Crystal & Space group & System & Theory & Computed absorption onset offset E_onset − Eg [eV] & Optical constant n at 589 nm & Optical birefringence at 589 nm \\
\hline
KSbB2O6 & Cc & gap: HSE06, wavelength: 589, thickness: 500 & an independent-particle absorption spectrum (r2SCAN, shifted to HSE06's gap) & 0.57 & 1.68 & 0.085 \\